First-principles data

Calculations on trigonal AgZnF6 in P-31c with r2SCAN + SOC yield a magnetic anisotropy constant of 0.037 MJ/m³ and a magnetic anisotropy energy of 0.023 meV per magnetic atom.
Calculations on cubic Sc4PtGa12 in Im-3m with r2SCAN meta-GGA yield an electrons per atom (filled shells, Ga 4p) of 2.2 and a band centre from the Fermi level (filled shells, Ga 4p) of -3.98 eV.
Calculations on Y5Ir2O12 in C2/m with r2SCAN meta-GGA yield a distance to the next valence band of its spin of 0.34 eV.
Calculations on triclinic C4H20B20Te4 in P-1 with r2SCAN+rVV10 yield an elastic constant (C11) of 16.3 GPa, an elastic constant (C12) of 5.6 GPa, an elastic constant (C13) of 6.6 GPa, an elastic constant (C22) of 24.9 GPa, an elastic constant (C23) of 12.8 GPa and an elastic constant (C33) of 18.3 GPa.
Calculations on orthorhombic ZrSeS in Pmn21 with r2SCAN+rVV10 yield a bulk over shear modulus of 1.71, a longitudinal sound speed of 3.68 km/s, a transverse sound speed of 2.11 km/s, a mean sound speed of 2.34 km/s, a Debye temperature of 240 K and a minimum lattice thermal conductivity of 0.52 W/(m K).
Calculations on ScMgIn in P63/mmc with r2SCAN meta-GGA yield an elastic constant (C11) of 126 GPa, an elastic constant (C12) of 46.5 GPa, an elastic constant (C13) of 17.3 GPa, an elastic constant (C33) of 146 GPa and an elastic constant (C44) of 29.7 GPa.
Calculations on Hf3TaGa2 in Fmm2 with r2SCAN meta-GGA yield a bulk modulus of 143 GPa.
Calculations on triclinic Na2TlTiCl6 in P1 with HSE06 hybrid DFT yield a calculated band gap of 2.66 eV.
Calculations on rhombohedral BaSrBiAt in R3m with r2SCAN+rVV10 yield an electrons per atom (filled shells, Ba 5p) of 6.0, a band centre from the valence band top (filled shells, Ba 5p) of -13.49 eV, an electrons per atom (filled shells, Bi 6s) of 1.8, a band centre from the valence band top (filled shells, Bi 6s) of -9.17 eV, an electrons per atom (filled shells, Bi 6p) of 5.0 and a band centre from the valence band top (filled shells, Bi 6p) of -0.59 eV.
With r2SCAN+rVV10, we obtain for orthorhombic K4SnSe4 in Pnma a bulk over shear modulus of 1.90, a longitudinal sound speed of 3.02 km/s, a transverse sound speed of 1.68 km/s, a mean sound speed of 1.87 km/s, a Debye temperature of 172 K and a minimum lattice thermal conductivity of 0.34 W/(m K).
Calculations on triclinic LaBi4Fe5O15 in P1 with r2SCAN+U yield a nearest neighbours (Fe–O) of 1.94 Å, a nearest neighbours (Bi–O) of 2.26 Å and a nearest neighbours (La–O) of 2.41 Å.
With r2SCAN meta-GGA, we obtain for Rb3NiH5 in P4/mbm a nearest neighbours (Ni–H) of 1.53 Å and a nearest neighbours (Rb–H) of 2.79 Å.
Calculations on tetragonal Pd14AlSn in P4/mmm with r2SCAN meta-GGA (remark: metallic, and in good metals electrons carry most of the heat) yield a bulk over shear modulus of 3.96, a longitudinal sound speed of 4.62 km/s, a transverse sound speed of 2.01 km/s, a mean sound speed of 2.27 km/s, a Debye temperature of 273 K and a minimum lattice thermal conductivity of 0.79 W/(m K).
With r2SCAN meta-GGA, we obtain for NiPdAl in P4/nmm a states at the Fermi level of 0.46 per eV per atom.
Calculations on tetragonal MgZnSnSe4 in I-4 with r2SCAN+rVV10 yield a field gradient Vzz (Mg) of 0.077 ×10²¹ V/m², a field gradient's asymmetry (Mg) of 0.00, a quadrupole coupling size (Mg) of 0.371 MHz, a highest NQR line (Mg) of 0.111 MHz, a field gradient Vzz (Zn) of 0.64 ×10²¹ V/m² and a field gradient's asymmetry (Zn) of 0.00.
With r2SCAN meta-GGA, we obtain for monoclinic MgAg4Ga3 in C2/m a calculated band gap of 0.00 eV.
With r2SCAN+rVV10, we obtain for monoclinic AsN2Se2 in C2/m a unscreened plasma energy of free electrons of 2.98 eV, a least unscreened plasma energy over polarisations of 0.14 eV, a lowest plasmon of 7.84 eV, an interband onset of 0.53 eV, a sunlight absorbed by an opaque piece of 68 % and a daylight through a 10 nm film of 66 %.
With r2SCAN meta-GGA, we obtain for tetragonal FeNi2InN in P4/mmm a states at the Fermi level of 0.20 per eV per atom.
With r2SCAN meta-GGA, we obtain for tetragonal CsAgH2 in I-42d an energy above hull of 10 meV/atom, a cohesive energy of 2.19 eV/atom and a density of 5.15 g/cm³.
Calculations on Rb3Ba2PaO6 in C2/m with r2SCAN shifted to the HSE06 gap yield a refractive index at long wavelengths of 1.82, an electronic permittivity of 3.31, a refractive index at 589 nm of 1.85, a birefringence at long wavelengths of 0.049, a birefringence at 589 nm of 0.054 and a Abbe number of 36.
With r2SCAN+rVV10, we obtain for orthorhombic RbKAs2P in Fmmm a formation energy of -0.52 eV/atom.
Calculations on tetragonal BaCu2SbAs in P4/nmm with r2SCAN meta-GGA yield an elastic constant (C11) of 106 GPa, an elastic constant (C12) of 53.8 GPa, an elastic constant (C13) of 45.9 GPa, an elastic constant (C33) of 102 GPa, an elastic constant (C44) of 34.2 GPa and an elastic constant (C66) of 31.7 GPa.
With r2SCAN meta-GGA, we obtain for trigonal SrErNpO6 in P-31c a hole mass (in the ab plane) of 7.2 m_e and a hole mass (along c) of 3.2 m_e.
With r2SCAN meta-GGA, we obtain for monoclinic Li2B2Se5 in C2/c a shear modulus of 32.1 GPa, a Young's modulus of 78.1 GPa, a Poisson ratio of 0.22, a density of 4.27 g/cm³, a hydrostatic bulk modulus of 45.1 GPa and a universal anisotropy index of 0.67.
With r2SCAN meta-GGA, we obtain for BaMg2Zn in Cmcm a resistivity times mean free path along worst axis of 27.1 ×10⁻¹⁶ Ω m².
With r2SCAN meta-GGA, we obtain for Sc2Co3Ir in R-3m a states at the Fermi level per eV per atom of its element (Sc 3d) of 0.35, a states at the Fermi level per eV per atom of its element (Co 3d) of 0.84 and a states at the Fermi level per eV per atom of its element (Ir 5d) of 0.58.
With r2SCAN meta-GGA, we obtain for trigonal Ag2MnTi2S6 in P-31m a quadrupole coupling size (S) of 4.91 MHz and a highest NQR line (S) of 2.60 MHz.
With r2SCAN meta-GGA, we obtain for hexagonal YPt2Al in P63/mmc an interband ε2 (3 eV) of 9.6 and an interband ε2 (5 eV) of 5.9.
With r2SCAN meta-GGA, we obtain for tetragonal Mg3Pd2Sn in P4/mmm an absorption of a small sphere in water (400 to 700 nm) of 18 μm²/μm³ and an absorption of a small sphere in water (700 to 1350 nm) of 2.6 μm²/μm³.
With r2SCAN+rVV10, we obtain for monoclinic Rb3Ce2SnS6 in C2/m a calculated band gap with spin-orbit coupling of 0.00 eV.
Calculations on orthorhombic BaHo2CuO5 in Pnma with r2SCAN+U yield an electrons per atom (filled shells, O 2p) of 5.1 and a band centre from the valence band top (filled shells, O 2p) of -1.95 eV.
With r2SCAN meta-GGA, we obtain for tetragonal Ca5Pd2In in I4/mcm a width of hyperbolic range of 0.00 eV and a mean interband ε2 from 800 to 2500 nm of 38.